Within r²SCAN+rVV10, anatase TiO2 co-doped with 4 Mg and 8 Sb on Ti sites per 12 formula units (space group Cm, lowest-energy configuration sampled, fully relaxed at zero pressure) (remark: not checked against measurements) is found to have an average distance from Sb to its bonded neighbors of 1.984 Å, a CN_eff(Sb) of 5.9, an average distance from Mg to its bonded neighbors of 2.053 Å and a CN_eff(Mg) of 5.9.